Simulation summary

NiMnF6 (R-3) by r2SCAN+U and HSE06 => maximum polar LO phonon wavenumber 719 cm^-1